Simulation summary

decomposition of adsorbed W((CH<sub>3</sub>)<sub>3</sub>CN)2 to adsorbed W((CH<sub>3</sub>)<sub>3</sub>CN) and adsorbed (CH<sub>3</sub>)<sub>3</sub>CN on the (110) surface of tungsten; rev-vdW-DF2 (remark: this method missed its lab check; no saddle, and the path may rise further); top of the proposed energy profile, referenced to the adsorbed reactant 0.79 eV